Calculated properties

transition-state theory on rev-vdW-DF2 with r2SCAN+rVV10's prefactor predicts that a single Pb adatom supported on a WS2 monolayer sheet (remark: the same calculation in r2SCAN+rVV10 missed its lab check on barriers) has a rate constant k_hop(25 °C) per path, easiest direction of 7.9e+07 s⁻¹, a rate constant k_hop(100 °C) per path, easiest direction of 4.7e+08 s⁻¹, a rate constant k_hop(250 °C) per path, easiest direction of 3.5e+09 s⁻¹ and a rate constant k_hop(400 °C) per path, easiest direction of 1.1e+10 s⁻¹. transition-state theory on PBEsol gives a single adsorbed molybdenum atom on (111)-oriented platinum strained 1.5% in biaxial tension (remark: not checked against measurements) a rate constant k_hop(25 °C) per path, easiest direction of 1700 s⁻¹, a rate constant k_hop(100 °C) per path, easiest direction of 140000 s⁻¹, a rate constant k_hop(250 °C) per path, easiest direction of 2e+07 s⁻¹ and a rate constant k_hop(400 °C) per path, easiest direction of 3.3e+08 s⁻¹. transition-state theory on PBEsol with r2SCAN+rVV10's prefactor gives a single Nb atom adsorbed on Ir(100) (remark: the same calculation in r2SCAN+rVV10 missed its lab check on barriers) a rate constant k_hop(25 °C) per path, easiest direction of 4.1e-10 s⁻¹, a rate constant k_hop(100 °C) per path, easiest direction of 9.9e-06 s⁻¹, a rate constant k_hop(250 °C) per path, easiest direction of 0.99 s⁻¹ and a rate constant k_hop(400 °C) per path, easiest direction of 580 s⁻¹. transition-state theory on RPBE with r2SCAN+rVV10's prefactor gives a single V adatom on Ru(0001), with a full layer of H in fcc hollows (remark: the same calculation in r2SCAN+rVV10 missed its lab check on barriers) a rate constant k_hop(25 °C) per path, easiest direction of 7.5 s⁻¹, a rate constant k_hop(100 °C) per path, easiest direction of 1900 s⁻¹, a rate constant k_hop(250 °C) per path, easiest direction of 1.1e+06 s⁻¹ and a rate constant k_hop(400 °C) per path, easiest direction of 3.5e+07 s⁻¹.